DFT results

formula & space group & theory & result \\
\hline
BiInF6 & R-3 & HSE06+D3 & theoretical band gap 5.75 eV \\
K3Sc3PoSe5 & Cm & HSE06 & theoretical least direct gap 2.71 eV; theoretical band gap with spin-orbit coupling 1.67 eV \\